DFT results

| formula | case | functional | remark | stable net charge for EF anywhere between Ev and Ec of bixbyite In2O3 [e] |
|---|---|---|---|---|
| Al in place of In close to the boundary between an amorphous Al2O3 film and the underlying bixbyite-structure In2O3(001) | 3.7 Å away from interface 1, within the bixbyite In2O3 | HISS | one site in one model; shallow levels aren't counted | 0.00 |